Calculated properties

When an O atom (bonded to 1 In and 2 Ga; 2.97 Å from the defect) at an O vacancy (charge 0; the missing O was bonded to 1 In and 2 Zn; nearest metals In at 2.0 Å, Zn at 2.2 Å, Zn at 2.6 Å, Ga at 3.1 Å and Ga at 3.3 Å) in amorphous InGaZnO4 of low density (4.75 g/cm³) is calculated with HSE06 on r2SCAN geometries (remark: such values missed their lab check; a learned potential made the glass; includes a lasting rearrangement of the glass), the nuclear quadrupole coupling constant C_Q of ¹⁷O is -5.31 MHz.

We ran r2SCAN+rVV10 on HfO2 in the tetragonal P42/nmc phase with 6.25% aluminum and 6.25% tantalum substitution on the cation sublattice (clamped to the polar phase's (001) plane at -2% biaxial strain, in its own lowest orientation, one quasi-random Hf28Al2Ta2O64 cell) (remark: the tetragonal cell is distorted, and is tetragonal only on average) and found that its effective CN of Al is 4.0, its mean interatomic distance from Al to its bonded neighbors is 1.796 Å, its effective CN of Hf is 6.3, its mean interatomic distance from Hf to its bonded neighbors is 2.108 Å, its effective CN of Ta is 6.2 and its mean interatomic distance from Ta to its bonded neighbors is 2.024 Å.

We ran harmonic transition-state theory on rev-vdW-DF2 on HF* → F* + H* on C-precovered Mo(110) (11.6 C/nm²) (1.12 nm² cell) (remark: this method missed its lab check on clean surfaces' barriers; the surface itself rearranges; the layer rearranges into a lower form than its reference; the layer has a lower arrangement that the search missed; counts from the reactant's rearranged layer; the search may have missed a lower arrangement of the layer; may include a further rebuilding of the surface) and found that its 300 °C reverse rate constant per site at unit coverages, log10(k/s⁻¹) is -5.4.

We ran ωB97X-D3(BJ) on the encounter complex of RuOF4 and SiH2 preceding the gas-phase insertion that yields RuO(SiH2F)F3 (singlet) (remark: spin-contaminated) and found that its entropy with respect to the infinitely separated reactants (298 K, 1 bar) is -113.5 J/(mol K), its Σq_Hirshfeld (atoms of reactant 1) is -0.27 e and its magnitude of the net spin population on the first reactant's atoms is 0.92.

When a Ga atom (neighbours O at 1.78, 1.86 and 1.87 Å; nearest metal Ga at 2.88 Å; 1.71 Å from the defect) with the most spin in its sphere at an O vacancy (charge +1; the missing O was bonded to 2 Ga and 1 Zn; nearest metals Ga at 1.7 Å, Ga at 1.7 Å, Zn at 2.2 Å, Zn at 2.7 Å and Zn at 3.6 Å) in amorphous Ga-Zn oxide (Ga:Zn = 1:2) is calculated with LAK on r2SCAN geometries (remark: not checked against measurements; a learned potential made the glass; the isotropic part lacks core polarization; this form is never the stable one in HSE06), the Fermi contact term of the ⁶⁹Ga nucleus is 842 MHz, the principal hyperfine parameter Aii(⁶⁹Ga), smallest by absolute value is 780 MHz, the intermediate-magnitude principal value of the ⁶⁹Ga hyperfine tensor is 784 MHz and the principal value of A(⁶⁹Ga) with the largest magnitude is 961 MHz.

We ran PBE0-D3(BJ)//ωB97X-D3(BJ) on the removal of one fluorine atom from an isolated RuF2Cl molecule to leave RuFCl (remark: not checked against measurements) and found that its bond dissociation energy at 0 K is 3.36 eV.

When CNH2* on Al-terminated RuAl(100) is calculated with r2SCAN+rVV10//rev-vdW-DF2 (remark: the same calculation in rev-vdW-DF2 missed its lab check), the formation energy taking CH4(g), NH3(g) and H2(g) as reference states is 2.57 eV.

We ran RPBE on r2SCAN geometries on the intrinsic stacking fault (ISF) on (111) in random fcc Al0.917Li0.083 (without segregation) (remark: the same calculation in r2SCAN missed its lab check) and found that its stacking fault energy (SFE) is 120 mJ/m².

When P21/c-phase ZrO2 with 6.25% of cation sites Al, 6.25% of cation sites Ga and 3.12% of O sites vacant to compensate charge (stress-free, one quasi-random Zr28Al2Ga2O62 cell) is calculated with DFT (LDA) (remark: not checked against measurements), the theoretical Eg (counting any defect levels) is 3.60 eV.

When a Zn atom (bonded to 5 O at 1.98 to 2.25 Å; 6.8 Å into the amorphous InGaZnO4 from the interface) in a stack of amorphous HfO2/amorphous InGaZnO4 heterostructure is calculated with PBEsol ΔSCF on HSE06 geometries (remark: atoms' shifts narrowly missed their lab check; one small model of the interface), the ΔBE(Zn 2p) vs. the amorphous InGaZnO4 interior mean is -0.01 eV, the initial-state Zn 2p core-level shift with respect to the average line position inside the a-InGaZnO4 is -0.11 eV and the core-hole screening contribution to the Zn 2p shift with respect to the average line in the interior of the amorphous InGaZnO4 is 0.10 eV.

When a hydroxyl's O at interstitial H (charge -1; with two electrons trapped on metals) in amorphous mixed oxide of indium, gallium and zinc in the atomic proportions 3:1:1 is calculated with HSE06 ΔSCF on r2SCAN geometries (remark: a learned potential made the glass; without the cell's charged background, about 0.2 eV higher per unit of positive charge; most sites may ionize in a larger cell; most sites include a lasting rearrangement of the glass; most sites are probably less stable than at charge +1), the O 1s core-level shift (CLS) averaged over 15 sites and referenced to the mean O binding energy in the defect-free film is 1.17 eV, the O 1s binding energy minus its mean over O atoms in the defect-free film, lowest of 15 sites is 0.48 eV, the O 1s BE shift vs. the defect-free film's O mean (highest of 15 sites) is 1.76 eV, the average O 1s binding energy shift of the 5 O atoms coordinated by 2 In, with respect to the O average in the defect-free film is 1.03 eV and the O 1s core-level shift (CLS) from the mean O 1s binding energy of the defect-free film, averaged over the 3 sites with 2 In and 1 Zn nearest neighbours is 0.90 eV.

When Al(C2H5)3(ads) → Al(C2H5)2(ads) + C2H5(ads) on mixed-terminated (Al/Rh) RhAl(110) is calculated with optB88-vdW//rev-vdW-DF2 (remark: the same calculation in rev-vdW-DF2 missed its lab check), the energy barrier for the surface reaction from the adsorbed initial state is 0.29 eV and the TS energy vs. gas-phase reactant is -1.43 eV.

When the enol tautomer of acetylacetone on pristine TiN(100) (coverage 0.86 per nm², intact) is calculated with r2SCAN+rVV10 (remark: this method missed its lab check), the adsorption energy E_ads (negative = exothermic) is -2.19 eV.

We ran DFT (r2SCAN) on a Ga atom (bonded to 4 O; 3.56 Å from the defect) (the lower in coupling of 2 such) at an O vacancy holding one H (charge +1; as H on metal; the missing O was bonded to 1 In and 2 Ga; nearest metals Ga at 2.1 Å, Ga at 2.4 Å, In at 2.7 Å, Zn at 3.2 Å and Zn at 3.2 Å) in amorphous In-Ga-Zn oxide (In:Ga:Zn = 2:1:2) (remark: such values missed their lab check; a learned potential made the glass) and found that its ⁷¹Ga QCC (C_Q) is -18.5 MHz and its η (EFG) is 0.67.

We ran r2SCAN on r2SCAN+rVV10 geometries on a surface O atom (bonded to Hf, and to Mo of the adsorbate; accepting an H bond from O; level with the adsorbate-free surface's top heavy atom) beside the adsorbed product of the step O-H* + Mo(NtBu)2(NMe2)2 → O-Mo(NtBu)2(NMe2)* + HNMe2 on hydroxylated monoclinic HfO2(-111), with 2.3 terminal OH and 2.3 bridging OH per nm² (coverage 0.76 per nm²) (remark: the product may have lower forms) and found that its ground-state Bader charge of O is -1.13 e and its final-state Bader charge of O, including the core-hole charge is -0.73 e.

We ran DFT (PBEsol) on the band of the symmetric N-C stretch of CH3 bonded to N (mixed with the rock of CH3 bonded to N; 2 modes per cell) at the reacting site after the step Si-H* + HfCp(NMe2)3 → Si-Hf(C5H5)(NMe2)2* + HNMe2 on Si(100)-(2×1), with one H on each dimer atom (1.2 nm² cell) (remark: not checked against measurements; the product may have lower forms; rough, from few k-points) and found that its total in-plane IR intensity per cell (both components added) is 220 km/mol.